a-HfO₂ (6.7 OH/nm²), reaction C2H5* + H2O → C2H6O + H* at a full inhibitor layer of iodoethane (bound by EtI → C2H5* + I*; 1.7 per nm²), lateral cell area 1.19 nm², under 10 Pa of gas by transition-state theory on rev-vdW-DF2//r²SCAN+rVV10 (remark: r2SCAN+rVV10 missed its lab check on layers' densities and losses; one patch of a glass that a learned potential made; other bonds change too) → Arrhenius activation energy of desorption of the gaseous product (250 °C) 0.77 eV, log10 of the rate constant of desorption of the gaseous product in s⁻¹ (250 °C) 10.0